DFT results

At the hybrid DFT (HSE06) level, Cu$_6$SnGe (space group P4/mmm, #123) (remark: without LO-TO splitting) shows a highest-frequency Γ mode without LO–TO splitting of 201 cm^-1. According to DFT (PBEsol), V$_2$MoGe$_6$ (space group C222, #21) (remark: without LO-TO splitting) has a highest-frequency Γ mode without LO–TO splitting of 285 cm^-1. According to PET-OMat-S (machine-learned potential), SrY$_3$Mg$_4$ (space group P4/mmm, #123) (remark: without LO-TO splitting) has a highest-frequency Γ mode without LO–TO splitting of 207 cm^-1. At the PET-OMat-S (machine-learned potential) level, BaFe3O4 (space group Cmmm) (remark: doubtful: it relaxed to a cell whose proportions differ from the given one's by over 8%; without LO-TO splitting) shows a highest-frequency Γ mode without LO–TO splitting of 575 cm^-1.